{"compound": "aqueous etch step in which H2O, aided by ethylenediamine (en), breaks the Si-O bond of the SiO₂ model cluster Si(OH)₃-OSi(OH)₃", "system": "3 extra explicit H2O, [etchant] = 1 M, associative alternative to the lowest pathway found", "method": "LC-ωPBE-D3(BJ)/SMD//B3LYP-D4", "remark": "this method missed its lab check", "activation free energy at 25 °C (largest rise from the reactants or any earlier minimum) [kJ mol⁻¹]": 45.5}
{"compound": "elementary step Rh(CH₂CHCH₂)(CO)₂* + O* → Rh(CH₂CHCH)(CO)₂* + OH* on Rh(111)", "method": "harmonic transition-state theory on optB88-vdW//rev-vdW-DF2", "remark": "the same calculation in rev-vdW-DF2 missed its lab check on barriers", "common logarithm of the rate constant of the forward reaction in s⁻¹ per site, at 200 °C and unit coverages": -2.3, "common logarithm of the rate constant of the forward reaction in s⁻¹ per site, at 300 °C and unit coverages": 0.3, "common logarithm of the rate constant of the forward reaction in s⁻¹ per site, at 400 °C and unit coverages": 2.1, "log10 of the reverse reaction rate per site in s⁻¹ at unit coverages and 300 °C": 2.1}
{"compound": "aqueous cleavage of the Ga-O bond of Ga(OH)2(H2O)-OSn(OH)3 (a cluster model of an oxide of In, Ga, Zn or Sn, such as IGZO or ITO) by oxalic acid", "system": "3 additional explicit water molecules, 1 M etchant, pathway in which the metal first binds the incoming group", "method": "B3LYP-D4/C-PCM", "remark": "this method missed its lab check; the metal has fewer neighbors than in many solids, so may react far more easily than its film; the metal may hold too few waters; ωB97M-V's barriers on metals are below measured ones; forms with a further bridge, which can be much lower, were left out", "free-energy increase ΔG at 25 °C between the two states identified by ωB97M-V as setting the barrier [kJ mol⁻¹]": 59.8}
{"compound": "silver segregated at the Cu(111)∥C-terminated 3C-SiC(-1-1-1) coincidence interface", "system": "minimum-energy site, areal solute density 1/0.72 nm⁻², commensurate 13:9 surface cells, θ = 13.9°, ε(SiC) = -1.4%, -1.4%", "method": "r²SCAN", "remark": "an idealized interface, with no sites tried inside the SiC", "nearest Cu neighbour distance from the Ag solute [Å]": 2.56, "Bader charge of the Ag solute [e]": -0.16, "μ_Hirshfeld(Ag solute) [μB]": 0.00, "V_Vor(Ag solute) [Å^3]": 12.4}
{"compound": "gaseous TaBr5", "system": "name: tantalum pentabromide", "method": "ωB97M-V without VV10//ωB97X-D3(BJ)", "permanent electric dipole moment [D]": 0.01}
{"compound": "Sc-doped antipolar orthorhombic Pbca HfO₂ with 18.8% Sc on the cation sites and 4.69% charge-compensating O vacancies on the O sites", "system": "fully relaxed Hf₂₆Sc₆O₆₁ supercell, one special quasi-random structure", "method": "r²SCAN", "remark": "not checked against measurements", "min(a_pc, b_pc, c_pc) [Å]": 5.024, "intermediate edge length of the pseudocubic cell [Å]": 5.077, "largest of the three pseudocubic cell lengths [Å]": 5.184}
{"compound": "interstitial H in amorphous In-Zn oxide (In:Zn = 1:5)", "system": "150-atom sample no. 3, Fermi level at the conduction band minimum, against ½H2", "method": "HISS", "remark": "a learned potential made the glass; the activation energy is too high, to judge by measurements", "E_f + E_m (lowest formation energy, long-range migration barrier), q = +1 [eV]": 0.46}
{"compound": "FE BaTiO₃ (tetragonal, P4mm, (001) orientation) contacted on both sides by TiN(001) electrodes shorted together", "system": "17 cation planes thick, ending in TiO2, rock-salt TiN strained to fit the film, abrupt single-domain model", "method": "PBEsol on r2SCAN+rVV10 geometries", "remark": "not checked against measurements; the electrode is strained by up to 6.1%; carriers spilled into the film in r2SCAN+rVV10, so barriers and fields reflect a pinned band edge, not the interface", "out-of-plane electric field in the film (negative when opposite to the polarization) [MV/cm]": -0.6}
{"compound": "layered hexagonal Al₀.₇₅Sc₀.₂₅N doped with 16.7 cat% Y, held flat", "system": "in-plane lattice fixed to that of wurtzite (0001) at +1% biaxial strain, one Al₂₈Sc₁₂Y₈N₄₈ special quasirandom structure", "method": "r2SCAN+rVV10", "remark": "not checked against measurements", "lattice parameter a [Å]": 3.385, "c-axis lattice parameter [Å]": 4.602}
{"compound": "zinc-blende GaN doped with 6.25% Zn on the cation sublattice and compensated by 2.08% vacancies on the N sublattice", "system": "fully relaxed Ga₄₅Zn₃N₄₇ supercell, one special quasi-random structure", "method": "r2SCAN+rVV10", "cell volume per cation [Å^3]": 22.84}
{"compound": "Ti2AlC MAX phase", "space_group": "P63/mmc", "system": "(10-11) top surface, current in that plane and perpendicular to [-12-10], single crystal with fully diffuse surfaces", "method": "r2SCAN + a Boltzmann size-effect model", "remark": "not checked against measurements; its bulk resistivity comes from a calculation that missed its lab check", "film resistivity ρ at t = 5 nm, T = 295 K [uOhm cm]": 71.8, "film resistivity ρ at t = 10 nm, T = 295 K [uOhm cm]": 52.1, "film resistivity ρ at t = 20 nm, T = 295 K [uOhm cm]": 41.6}
{"compound": "Ni(CO)₃ + SiH₄ → NiH(SiH₃)(CO)₃ (gas phase, oxidative addition)", "method": "PW6B95-D3(BJ)//ωB97X-D3(BJ)", "remark": "the same calculation in ωB97M-V missed its lab check on transition metals' reaction enthalpies; a species has a lower, rearranged form", "heat of reaction ΔH at 298 K [kJ mol⁻¹]": 33.1}
{"compound": "Y,F-codoped polar orthorhombic HfO₂ (Pca2₁) with Y on 6.25% of cation sites and F on 3.12% of anion sites", "system": "σ = 0, one Hf₃₀Y₂O₆₂F₂ SQS supercell, coherent polarization reversal with polar/spacer layer exchange", "method": "r2SCAN+rVV10", "remark": "not checked against measurements; another path to the same state is lower", "polarization reversal barrier [meV per formula unit]": 101.7}
{"compound": "In₂O₃ in the amorphous state", "system": "In atom (bonded to 6 O at 2.10 to 2.52 Å), quenched, defect-free, sample ID 1", "method": "HSE06 on r2SCAN geometries", "remark": "such values missed their lab check, which had only other elements; a learned potential made the glass", "C_Q (e²qQ/h) of ¹¹⁵In [MHz]": 285}
{"compound": "atomic Br adsorbed on bare Ir(111)", "system": "coverage 0.98 per nm²", "method": "r2SCAN+rVV10", "remark": "this method missed its lab check", "adsorption energy, defined as E(adsorbate/surface) − E(surface) − E(free adsorbate) [eV]": -3.15, "adsorption energy with respect to 1/2 Br₂(g) [eV]": -1.99}
{"compound": "amorphous Ga2O3", "system": "Ga atom (bonded to 5 O; 2.99 Å from the defect) at interstitial H (charge +1; as a hydroxyl; nearest metals Ga at 2.2 Å, Ga at 2.3 Å, Ga at 2.6 Å, Ga at 2.9 Å and Ga at 2.9 Å)", "method": "r²SCAN", "remark": "such values missed their lab check; a learned potential made the glass; includes a lasting rearrangement of the glass", "quadrupole interaction constant C_Q of the ⁷¹Ga nucleus [MHz]": -20.6, "η_Q": 0.47}
{"compound": "reaction in water in which H₂SO₅ oxidizes the Si–C bond of Si(OH)₃-CH₃ (a molecular model of an organosilicate low-k material)", "system": "3 more explicit waters, c(etchant) = 1 mol/L, etchant preassembled, oxidation in multiple steps", "method": "PBE0-D3(BJ)/SMD//B3LYP-D4", "remark": "this method missed its lab check", "activation free energy at 25 °C (largest rise from the reactants or any earlier minimum) [kJ mol⁻¹]": 137.4, "decadic logarithm of the Eyring–Polanyi rate per bond in s⁻¹ at 25 °C with the pre-formed etchant complex at 1 mol dm⁻³": -11.3}
{"compound": "gas-phase dissociative electron attachment e⁻ + InBr3(SMe2) → InBr2(SMe2) + Br⁻", "method": "B2GP-PLYP-D3(BJ)//ωB97X-D3(BJ)", "remark": "not checked against measurements", "E_th (thermochemical, 0 K) [eV]": 0.20}
{"compound": "surface reaction CHNH_ads → CH_ads + NH_ads over Mo(321)", "method": "r2SCAN+rVV10//rev-vdW-DF2", "remark": "not checked against measurements", "ΔE_r (each adsorbed species calculated separately) [eV]": -1.06}
{"compound": "the reaction cyclo[CCHCH(O)CHCHCH]* + O* → cyclo[CCCH(O)CHCHCH]* + OH* on Ru(10-15)", "method": "r2SCAN+rVV10//rev-vdW-DF2", "remark": "the same calculation in rev-vdW-DF2 missed its lab check", "activation energy E_a (reference: reactants adsorbed separately) [eV]": 1.32}
{"compound": "indium gallium oxide (amorphous, 3 In per 1 Ga)", "system": "O atom (bonded to 1 In and 2 Ga; 4.00 Å from the defect) at interstitial H (charge -1; as H on metal; nearest metals In at 1.9 Å, In at 2.0 Å, In at 3.2 Å, In at 3.4 Å and In at 3.5 Å)", "method": "r²SCAN", "remark": "not checked against measurements; a learned potential made the glass; usually not the lowest form at this charge; without the cell's charged background, about 0.2 eV higher per unit of positive charge; with the core hole its sign may differ", "initial-state O 1s core-level binding energy shift relative to the O average in the defect-free film [eV]": 0.39, "ΔE_B(O 1s, initial state) with respect to the same site in the defect-free cell [eV]": 0.31}
{"compound": "a free-standing (100) film of 6 cation layers cut from monoclinic (P21/c) HfO2", "system": "with 1 NH3 taken up on each face per 27 Å² cell", "method": "r2SCAN+rVV10", "remark": "not checked against measurements", "average Bader charge on the cations of cation plane 1, counting inwards from the surface (mean of the two sides) [e]": 2.57, "average Bader charge on the cations of cation plane 2, counting inwards from the surface (mean of the two sides) [e]": 2.64, "average Bader charge on the cations of cation plane 3, counting inwards from the surface (mean of the two sides) [e]": 2.65}
{"compound": "indium gallium oxide (amorphous, 1 In per 5 Ga)", "system": "O atom (neighbours Ga at 1.84 Å (which has 4 O), Ga at 1.90 Å (5 O), Ga at 1.98 Å (6 O)), quenched, defect-free, sample ID 1", "method": "r2SCAN ΔSCF", "remark": "not checked against measurements; a learned potential made the glass", "O 1s core-level binding energy shift relative to the O average in the defect-free film [eV]": -0.22}
{"compound": "pyrrole adsorbed on bare Cu2O(111)", "system": "associative (non-dissociative) adsorption at 0.81 nm⁻²", "method": "r2SCAN+rVV10", "remark": "the surface is metastable, as it has a lower form", "E_def,surf [eV]": 0.46, "E(adsorbate in adsorbed geometry) − E(relaxed free adsorbate) [eV]": 0.17, "interaction energy of the deformed adsorbate and surface [eV]": -2.33, "adsorption energy contribution from nonlocal vdW correlation [eV]": -0.36}
{"compound": "corundum (Al₂O₃)", "system": "F_O-Hᵢ, charge-state-specific ground-state geometry", "method": "DD-r2SCAN", "remark": "the pair may not be bound; not checked against measurements", "lowest diagonal component of the elastic dipole tensor in its principal axes, for charge state +2 and a Fermi level at the valence band edge (positive if it swells the crystal) [eV]": 2.0, "second-largest principal value of the elastic dipole tensor P_ij at q = +2 with the Fermi level at the valence band edge (positive sign for expansion) [eV]": 3.4, "largest principal value of the elastic dipole tensor in charge state +2 with the Fermi level at the VBM (positive for lattice expansion) [eV]": 26.8}
{"compound": "gas-phase dissociation HfCl3(OMe)⁻ → HfCl3⁻ + OCH3", "method": "ωB97M-V//ωB97X-D3(BJ)", "remark": "not checked against measurements", "dissociation energy D_0 [eV]": 4.62}
{"compound": "initially bare amorphous InGaZnO4, after replacing 0.9 O per nm² by S", "system": "1.16 nm² cell", "method": "r2SCAN+rVV10", "remark": "one patch of a glass that a learned potential made", "mean net atomic charge (Bader) before modification, surface Zn that gains 1 added S neighbors [e]": 1.30, "post-modification mean Bader charge of surface Zn bound to 1 added S [e]": 1.17, "mean interatomic distance, prior to modification, along the Zn–O back bonds that stay intact, for surface Zn binding 1 added S [Å]": 1.970, "post-modification average Zn–O back-bond distance (unbroken bonds) at surface Zn sites with 1 added S [Å]": 1.970}
{"compound": "splitting of surface-bound SiH₃N(C(CH₃)(NCH(CH₃)₂))(CH(CH₃)₂) into surface-bound SiH₃ and N,N'-diisopropylacetamidinate fragments on the Si-terminated (111) face of CoSi₂", "system": "iPr-amd: N,N'-diisopropylacetamidinate", "method": "optB88-vdW//rev-vdW-DF2", "remark": "not checked against measurements", "ΔE_r (each adsorbed species calculated separately) [eV]": -0.95}
{"compound": "gas-phase dissociation SnH(OMe)⁻ → SnH⁻ + OCH3", "method": "ωB97M-V//ωB97X-D3(BJ)", "remark": "not checked against measurements", "dissociation energy D_0 [eV]": 3.02}
{"compound": "gas-phase dissociative ionization e⁻ + SiMe(OMe) → Si(OMe)⁺ + CH3 + 2 e⁻", "method": "CCSD(T)//ωB97X-D3(BJ)", "remark": "not checked against measurements", "E_th (thermochemical, 0 K) [eV]": 9.35}
{"compound": "β-phase Si₃N₄ (0001) surface with areal densities of 6.0 NH₂/nm² and 6.0 NH/nm²", "system": "gain peak (mostly the antisymmetric N-H stretch of hydrogen-bonded NH2 bonded to Si) in the infrared difference spectrum (after less before, reacting groups only, field normal to the surface, 20 cm-1 line width) of the step N-MoF5* + N2H4 → N-MoF4(NHNH2)* + HF (earlier: MoF6 binds at N-H and loses F as HF; one surface proton had also moved), simulation cell of 1.5 nm²", "method": "r2SCAN+rVV10", "remark": "such values missed their lab check in r2SCAN+rVV10; the product may have lower forms", "harm. freq. [cm-1]": 3558}
{"compound": "gaseous HfMe3⁻", "system": "singlet, anion of: trimethylhafnium", "method": "ωB97X-D3(BJ)", "Hf Hirshfeld charge [e]": 0.15, "Hirshfeld partial charge on each Me ligand [e]": -0.38}